Simulation summary

Formula	Space group	Method	Surface energy [J/m²]
Y2Hf2N3(0001) surface	No. 166	DFT (r2SCAN)	1.60